Simulation summary

crystal; case; method; remark; XPS chemical shift of Cu 2p3/2 from the substrate component [eV]
pristine Cu2O (111) facet; "surface Cu atom (bonded to 2 O; 0.6 Å below the adsorbate-free surface's top heavy atom) beside reacted 1,3-dimethylimidazol-2-ylidene (turned into C5H8N2O (with O from the slab, with no bond to the surface)), adsorption density 0.81 nm⁻²"; HSE06 ΔSCF on r²SCAN+rVV10 geometries; "its lab check passed, but had no case like this; another termination may be more stable; the surface is metastable, as it has a lower form; includes a rearrangement of the slab; other products may be lower; less sure for a transition metal in a compound"; 0.20